First-principles data

* Ti9NbZn2 (space group P4/mmm), Mg substituting for Ti (site 2 of 4), 1 in 18: r²SCAN+SOC (remark: doubtful: it includes the strain energy of another functional's geometry) substitution energy 0.6 eV